Computed values

Formula	Functional	Remark	Result
amorphous (Ta2O5)0.439(MgO)0.561	r2SCAN+rVV10	a learned potential made the glass; this method failed its lab check; its conductivities tend to be low	Allen-Feldman thermal conductivity (100 K) 0.378 W/(m K); Allen-Feldman thermal conductivity (150 K) 0.532 W/(m K); Allen-Feldman thermal conductivity (200 K) 0.645 W/(m K); Allen-Feldman thermal conductivity (250 K) 0.725 W/(m K); Allen-Feldman thermal conductivity (400 K) 0.858 W/(m K); Allen-Feldman thermal conductivity (500 K) 0.900 W/(m K)
amorphous In11Sn7Se82	r2SCAN+rVV10	a learned potential made the glass; this method failed its lab check; its conductivities tend to be low	Allen-Feldman thermal conductivity (600 K) 0.143 W/(m K)
an amorphous solid of 62.5% Al2O3, 37.5% P2O5 by moles	r2SCAN+rVV10	a learned potential made the glass; this method failed its lab check; its conductivities tend to be low	Allen-Feldman thermal conductivity (600 K) 1.11 W/(m K)
amorphous Ge38Sb26Se36	r2SCAN+rVV10	a learned potential made the glass; this method failed its lab check; its conductivities tend to be low	Allen-Feldman thermal conductivity (600 K) 0.183 W/(m K)
amorphous Sb48Te35Se17	r2SCAN+rVV10	a learned potential made the glass; this method failed its lab check; its conductivities tend to be low	Allen-Feldman thermal conductivity (100 K) 0.154 W/(m K); Allen-Feldman thermal conductivity (150 K) 0.160 W/(m K); Allen-Feldman thermal conductivity (200 K) 0.163 W/(m K); Allen-Feldman thermal conductivity (250 K) 0.164 W/(m K); Allen-Feldman thermal conductivity (400 K) 0.166 W/(m K); Allen-Feldman thermal conductivity (500 K) 0.166 W/(m K)
amorphous (In2O3)0.471(ZnO)0.529	r2SCAN+rVV10	a learned potential made the glass; this method failed its lab check; its conductivities tend to be low	Allen-Feldman thermal conductivity (600 K) 0.919 W/(m K)
amorphous Si55C12N28H5 (at.%, 2.424 g/cm3)	r2SCAN+rVV10	a learned potential made the glass; this method failed its lab check; its conductivities tend to be low	Allen-Feldman thermal conductivity (100 K) 0.401 W/(m K); Allen-Feldman thermal conductivity (150 K) 0.596 W/(m K); Allen-Feldman thermal conductivity (200 K) 0.728 W/(m K); Allen-Feldman thermal conductivity (250 K) 0.818 W/(m K); Allen-Feldman thermal conductivity (400 K) 0.960 W/(m K); Allen-Feldman thermal conductivity (500 K) 1.00 W/(m K)
amorphous As26Se69S5	r2SCAN+rVV10	a learned potential made the glass; this method failed its lab check; its conductivities tend to be low	Allen-Feldman thermal conductivity (600 K) 0.144 W/(m K)
amorphous (ZnO)0.693(In2O3)0.307	r2SCAN+rVV10	a learned potential made the glass; this method failed its lab check; its conductivities tend to be low	Allen-Feldman thermal conductivity (100 K) 0.463 W/(m K); Allen-Feldman thermal conductivity (150 K) 0.595 W/(m K); Allen-Feldman thermal conductivity (200 K) 0.684 W/(m K); Allen-Feldman thermal conductivity (250 K) 0.743 W/(m K); Allen-Feldman thermal conductivity (400 K) 0.830 W/(m K); Allen-Feldman thermal conductivity (500 K) 0.855 W/(m K)
amorphous Si88H12 (at.%, 2.099 g/cm3)	r2SCAN+rVV10	a learned potential made the glass; this method failed its lab check; its conductivities tend to be low	Allen-Feldman thermal conductivity (100 K) 0.396 W/(m K); Allen-Feldman thermal conductivity (150 K) 0.514 W/(m K); Allen-Feldman thermal conductivity (200 K) 0.581 W/(m K); Allen-Feldman thermal conductivity (250 K) 0.620 W/(m K); Allen-Feldman thermal conductivity (400 K) 0.672 W/(m K); Allen-Feldman thermal conductivity (500 K) 0.686 W/(m K)
amorphous (SiO2)0.711(BaO)0.258(Al2O3)0.031	r2SCAN+rVV10	a learned potential made the glass; this method failed its lab check; its conductivities tend to be low	Allen-Feldman thermal conductivity (600 K) 0.717 W/(m K)
amorphous Hf57Al23Mg20 oxide	r2SCAN+rVV10	a learned potential made the glass; this method failed its lab check; its conductivities tend to be low	Allen-Feldman thermal conductivity (600 K) 1.04 W/(m K)
amorphous (SnO2)0.644(ZnO)0.226(Ga2O3)0.079(Al2O3)0.051	r2SCAN+rVV10	a learned potential made the glass; this method failed its lab check; its conductivities tend to be low	Allen-Feldman thermal conductivity (600 K) 0.908 W/(m K)
amorphous Si57H43 (at.%, 1.873 g/cm3)	r2SCAN+rVV10	a learned potential made the glass; this method failed its lab check; its conductivities tend to be low	Allen-Feldman thermal conductivity (100 K) 0.289 W/(m K); Allen-Feldman thermal conductivity (150 K) 0.362 W/(m K); Allen-Feldman thermal conductivity (200 K) 0.409 W/(m K); Allen-Feldman thermal conductivity (250 K) 0.441 W/(m K); Allen-Feldman thermal conductivity (400 K) 0.490 W/(m K); Allen-Feldman thermal conductivity (500 K) 0.505 W/(m K)
amorphous In5As32Se63	r2SCAN+rVV10	a learned potential made the glass; this method failed its lab check; its conductivities tend to be low	Allen-Feldman thermal conductivity (100 K) 0.137 W/(m K); Allen-Feldman thermal conductivity (150 K) 0.145 W/(m K); Allen-Feldman thermal conductivity (200 K) 0.149 W/(m K); Allen-Feldman thermal conductivity (250 K) 0.151 W/(m K); Allen-Feldman thermal conductivity (400 K) 0.153 W/(m K); Allen-Feldman thermal conductivity (500 K) 0.153 W/(m K)
amorphous (ZrO2)0.592(Sc2O3)0.191(Ta2O5)0.125(MgO)0.092	r2SCAN+rVV10	a learned potential made the glass; this method failed its lab check; its conductivities tend to be low	Allen-Feldman thermal conductivity (100 K) 0.468 W/(m K); Allen-Feldman thermal conductivity (150 K) 0.677 W/(m K); Allen-Feldman thermal conductivity (200 K) 0.827 W/(m K); Allen-Feldman thermal conductivity (250 K) 0.932 W/(m K); Allen-Feldman thermal conductivity (400 K) 1.10 W/(m K); Allen-Feldman thermal conductivity (500 K) 1.14 W/(m K)
amorphous Al50Hf39Sc11 oxynitride with 47% N	r2SCAN+rVV10	a learned potential made the glass; this method failed its lab check; its conductivities tend to be low	Allen-Feldman thermal conductivity (100 K) 0.353 W/(m K); Allen-Feldman thermal conductivity (150 K) 0.523 W/(m K); Allen-Feldman thermal conductivity (200 K) 0.659 W/(m K); Allen-Feldman thermal conductivity (250 K) 0.763 W/(m K); Allen-Feldman thermal conductivity (400 K) 0.941 W/(m K); Allen-Feldman thermal conductivity (500 K) 0.999 W/(m K)
amorphous Sb47Se53	r2SCAN+rVV10	a learned potential made the glass; this method failed its lab check; its conductivities tend to be low	Allen-Feldman thermal conductivity (600 K) 0.178 W/(m K)
amorphous Ge28As28Te23Se21	r2SCAN+rVV10	a learned potential made the glass; this method failed its lab check; its conductivities tend to be low	Allen-Feldman thermal conductivity (100 K) 0.137 W/(m K); Allen-Feldman thermal conductivity (150 K) 0.145 W/(m K); Allen-Feldman thermal conductivity (200 K) 0.148 W/(m K); Allen-Feldman thermal conductivity (250 K) 0.149 W/(m K); Allen-Feldman thermal conductivity (400 K) 0.151 W/(m K); Allen-Feldman thermal conductivity (500 K) 0.152 W/(m K)
amorphous Ge20P10Te18Se52	r2SCAN+rVV10	a learned potential made the glass; this method failed its lab check; its conductivities tend to be low	Allen-Feldman thermal conductivity (600 K) 0.132 W/(m K)
amorphous (In2O3)0.319(SnO2)0.333(ZnO)0.278(Ga2O3)0.069	r2SCAN+rVV10	a learned potential made the glass; this method failed its lab check; its conductivities tend to be low	Allen-Feldman thermal conductivity (600 K) 0.872 W/(m K)
amorphous (TiO2)0.837(Nb2O5)0.163	r2SCAN+rVV10	a learned potential made the glass; this method failed its lab check; its conductivities tend to be low	Allen-Feldman thermal conductivity (100 K) 0.477 W/(m K); Allen-Feldman thermal conductivity (150 K) 0.686 W/(m K); Allen-Feldman thermal conductivity (200 K) 0.838 W/(m K); Allen-Feldman thermal conductivity (250 K) 0.948 W/(m K); Allen-Feldman thermal conductivity (400 K) 1.13 W/(m K); Allen-Feldman thermal conductivity (500 K) 1.19 W/(m K)
amorphous Si18B18C64 (at.%, 2.051 g/cm3)	r2SCAN+rVV10	a learned potential made the glass; this method failed its lab check; its conductivities tend to be low	Allen-Feldman thermal conductivity (100 K) 0.401 W/(m K); Allen-Feldman thermal conductivity (150 K) 0.645 W/(m K); Allen-Feldman thermal conductivity (200 K) 0.841 W/(m K); Allen-Feldman thermal conductivity (250 K) 0.993 W/(m K); Allen-Feldman thermal conductivity (400 K) 1.27 W/(m K); Allen-Feldman thermal conductivity (500 K) 1.36 W/(m K)
amorphous Ge27Sb37Te36	r2SCAN+rVV10	a learned potential made the glass; this method failed its lab check; its conductivities tend to be low	Allen-Feldman thermal conductivity (600 K) 0.160 W/(m K)